First-principles data

## C1 Ni2 Si2 Y2 [C2/m, no. 12]
DFT-r2SCAN results
barycentre of the filled part of the C 2p band referenced to the Fermi energy: -3.73 eV

## Fe1 Pu1 Rb1 S3 [P2_1/m, no. 11]
r2SCAN+rVV10 results
barycentre of the filled part of the Pu 5f band referenced to the Fermi energy: -0.98 eV
n(S 3p) per atom summed over filled states: 4.7
barycentre of the filled part of the S 3p band referenced to the Fermi energy: -3.35 eV

## Ag2 Mg1 Sb1 Se4 [I-4, no. 82]
r2SCAN+rVV10 results
barycentre of the filled part of the Se 4p band referenced to the Fermi energy: -3.27 eV

## Al3 C3 Hf2 Ti4 [C2/c, no. 15]
DFT-r2SCAN results
barycentre of the filled part of the C 2p band referenced to the Fermi energy: -3.54 eV